When Ir on the Zr site in monoclinic ZrO₂ (charge +1, spin 1, about C1 symmetry, nucleus: Ir with 6 O at 1.85 to 2.05 Å, part of the defect and with the most spin) is calculated with HSE06 (remark: transition-metal guests' couplings missed their lab check; the ground state is unsure; the orbital term is left out, and may be large; the isotropic part lacks core polarization; in a test radical the isotropic part was over 25% off the all-electron value), the axial ¹⁹³Ir hyperfine coupling b (A∥ = a + 2b) is 11.8 MHz.